Calculated properties

We ran PET-OMat-S (machine-learned potential) on monoclinic SrV₂O₆ [C2/c, no. 15] and found that its bulk modulus is 29 GPa.
When Mg2Y4MnCrB2 [I4/mmm] is calculated with r2SCAN, the density is 3.987 g/cm³, the mean distance to the nearest neighbour is 2.519 Å, the lattice constant a is 7.352 Å, the lattice constant c is 8.210 Å, the mean distance from Cr to its 2 nearest neighbours is 2.072 Å and the mean distance from Mn to its 2 nearest neighbours is 2.033 Å.